Computed values

HfNb2In (space group P4/mmm) | LDA | volume per atom: 18 Å^3/atom
Ta2O5 (space group Pbam) | r²SCAN | d_max from O to its first coordination shell: 2.048 angstrom
NiPt2Hf (space group I4/mmm) | GGA-PBEsol | bulk elastic modulus: 236 GPa
CF4 (space group Cmc2_1) | r2SCAN+rVV10 | effective mass of electrons: 0.68 m₀
Ga3InLa4O12 (space group P-1) | GGA-PBEsol | bulk elastic modulus: 165 GPa
Ru6Sc2B (space group Fm-3m) | GGA-PBEsol | formation energy from the elements: -0.2 eV per atom
Co7GeSi6 (space group P4/mmm) | SevenNet-0 (machine-learned potential) | min. optical phonon freq. at Γ (imag. as negative): -43.20 cm-1
NaKCsAs (space group P-3m1), in the CsKNaP lattice | GGA-PBEsol | mean nearest-neighbour distance: 3.249 angstrom | average distance from the As site to its 3 nearest neighbors: 2.995 angstrom
Al4Ge4Te3S (space group Pm) | r2SCAN+D3(BJ) | calculated direct gap E_g,dir: 1.042 eV
YPd2In3 (space group P6/mmm) | PET-OMAD-S (machine-learned potential) (remark: without LO-TO splitting) | highest-frequency Γ mode without LO–TO splitting: 249 cm-1
In2Zn2As2SeS (space group Pm) | r²SCAN | shortest bond length from Zn to its first coordination sphere: 2.419 angstrom | d_max from Zn to its first coordination shell: 2.583 angstrom
Cd3STe2 (space group Imm2) | PET-OMAD-S (machine-learned potential) | formation energy from the elements: -0.4 eV per atom
Hg7Se5Te2 (space group R3m), biaxially strained by +1.5% in the (0001) plane | GGA-PBEsol | strain energy E_s: 3.328 meV atom⁻¹ | average in-plane stress (tensile positive): 1.171 GPa
PbS (space group P6_3mc) | rev-vdW-DF2 | calculated band gap: 0.2 eV; vs lab value: PbS (Fm-3m): band gap 0.42 eV (300 K)
Ga4BaO7 (space group Pmn2_1) | r²SCAN | median optical transition energy: 10.29 eV
Al5Co4Zr (space group P4/mmm) | r²SCAN | volume per atom: 13 Å^3/atom